DFT results

hexagonal Y<sub>2</sub>TiIr<sub>3</sub> (No. 194)
functional: r2SCAN meta-GGA
permittivity at 633 nm (ε1): 1.3
permittivity at 633 nm (ε2): 26